Q: What does r2SCAN+rVV10 with HSE06 band edges give for the monoclinic CuAl (001)/cubic Si (100) interface (remark: this method failed a lab check: a barrier's change between two metals on one substrate)?
A: The electron barrier is 0.437 eV and the hole barrier is 0.679 eV.

Q: What does r2SCAN+rVV10 give for hexagonal LiO (0001) with an orthorhombic Ag<sub>2</sub>SeO<sub>4</sub> (001) overlayer?
A: The work of separation is 0.770 J/m², the shortest distance across is 1.89 Å and the interface dipole is 2.21 eV.